DFT results

compound & symmetry & system & functional & remark & result \\
\hline
SiC & P6$_{3}$mc & interstitial nitrogen at the basal 30° Shockley partial with an carbon core, 4H polytype, Burgers vector 1/3⟨1-100⟩, line along ⟨11-20⟩, glide plane (0001), core structure: glide set, with its core atoms paired along the line, one defect per 12.3 Å of line & r2SCAN & not checked against measurements & charge transition level ε(+1/-1) at the dislocation core, relative to the bulk VBM 1.30 eV; (+3/+1) transition level above the bulk valence band maximum for the defect in bulk material 0.36 eV; (+1/0) transition level above the bulk valence band maximum for the defect in bulk material 0.58 eV; (0/-1) transition level above the bulk valence band maximum for the defect in bulk material 1.67 eV \\
GaP & F$\bar{4}$3m & Si_P at the P core of the Lomer edge dislocation, Burgers vector 1/2⟨110⟩, line along ⟨110⟩, glide plane (001), core structure: 5/7 ring, one defect per 15.4 Å of line & r2SCAN & not checked against measurements; the crystal between the cell's cores is strongly sheared & (0/-1) transition level above the bulk valence band maximum for the defect in bulk material 0.08 eV \\